At the rev-vdW-DF2 level, CH$_{3}$CHCHC* → CH$_{2}$CHCHC* + H* on the Al-terminated Ni$_{2}$Al$_{3}$(10$\bar{1}$1) surface shows a d$_{TS}$(C-H), breaking bond of 1.66 Å, a ν$_{imag}$ of the transition state (magnitude, slab frozen) of 968 cm-1, a net charge on the adsorbate at the saddle point (Bader partitioning) of -2.79 e and a ZPE correction to the forward barrier of -0.17 eV.
At the r2SCAN+rVV10//rev-vdW-DF2 level, the decomposition of chemisorbed or physisorbed HN(CH$_{3}$)$_{2}$ to surface-bound N(CH$_{3}$)$_{2}$ and H on Al/Ru-terminated RuAl(110) (remark: the same calculation in rev-vdW-DF2 missed its lab check; the slab's lower magnetic state isn't used) shows a reaction barrier measured from the adsorbed reactant of 1.17 eV and a transition-state energy relative to the gas-phase reactant of -0.24 eV.
According to LAK on r2SCAN geometries, an O atom (bonded to 1 Ga and 3 Zn; 3.09 Å from the defect) at an O vacancy (charge 0; the missing O was bonded to 1 Ga and 3 Zn; nearest metals Ga at 1.5 Å, Zn at 1.6 Å, Zn at 2.7 Å, Zn at 2.8 Å and Zn at 3.1 Å) in amorphous Ga-Zn mixed oxide with a molar Ga-to-Zn ratio of 1:5 (remark: such values missed their lab check; a learned potential made the glass) has a C_Q (e²qQ/h) of ¹⁷O of -2.40 MHz.
At the optB88-vdW on rev-vdW-DF2 geometries level, an ordered monolayer of the carboxylic acid C9H18O2 (R-COOH → RCOO* + ½ H2, R = octyl) on Pd(111) (clean surface) (3.81 × 10¹⁴ molecules/cm², 1 per cell) (remark: not checked against measurements; r2SCAN+rVV10's magnetism here may be an artefact) shows a ΔE$_{rxn}$ per molecule (vs uncoated surface + gas, negative if favourable) of -1.29 eV.
At the r2SCAN level, N on O's site near the interface of amorphous HfO2 on amorphous InGaZn4O7 (1.9 Å into the amorphous InGaZn4O7 from interface 2, at a site bonded to 1 Ga + 1 In + 2 Zn) (remark: one site in one model; one charge is only metastable; the glass itself may hold the carrier; includes a wider rearrangement of the stack; not converged with the cell's size; the same calculation in HSE06 missed its lab check) shows a trap energy E$_{T}$ − E$_{V}$ for the +3/+2 transition, with respect to the a-InGaZn$_{4}$O$_{7}$ valence band of 2.14 eV and a trap energy E$_{T}$ − E$_{V}$ for the +1/0 transition, with respect to the a-InGaZn$_{4}$O$_{7}$ valence band of -0.13 eV.
According to HSE06, titanium replacing germanium in alpha-quartz germanium oxide in P3$_{1}$21 (charge +1, spin 1/2, about C1 symmetry, nucleus: Ti with 4 O at 1.76 to 1.99 Å, part of the defect, 1.99 Å from the atom with the most spin) (remark: transition-metal guests' couplings missed their lab check; a lower, rearranged state exists; much of the isotropic part may be the PAW potential's error; the orbital term is left out, and may be large) has a ⁴⁷Ti isotropic hyperfine coupling constant of 6.63 MHz.
At the r2SCAN+rVV10//rev-vdW-DF2 level, the reaction Ni(Me-amd)2* → Ni(Me-amd)* + Me-amd* on Al/Ni-terminated NiAl(110) precovered with 5.5 C2H5 per nm² (1.64 nm² cell, Me-amd: N,N'-dimethylacetamidinate) (remark: the same calculation in rev-vdW-DF2 missed its lab check on clean surfaces' barriers; the barrier may be far too high, as the path may not begin at the reactant's lowest pose; counts from the reactant's rearranged layer; the top may be too high, as its layer is in a higher form than the reactant's; the search may have missed a lower arrangement of the layer; the barrier may be far too high, as the top wasn't joined to the reactant; getting through the layer probably has a higher barrier; no saddle, as the path falls straight to the products) shows an apparent activation energy along the proposed path, relative to the reactant in the gas phase of -0.31 eV.
At the DD-PBE0 on HSE06 geometries level, magnesium replacing silicon adjacent to titanium replacing silicon in β-trisilicon tetranitride in P6$_{3}$/m (charge -1, spin 1/2, about C1 symmetry, nucleus: Mg with 4 N at 1.93 to 2.02 Å, part of the defect, 2.02 Å from the atom with the most spin) (remark: the isotropic part lacks core polarization) shows an isotropic part of the ²⁵Mg hyperfine tensor of 2.74 MHz and an anisotropic ²⁵Mg hyperfine coupling constant b (A∥ = a + 2b) of -0.17 MHz.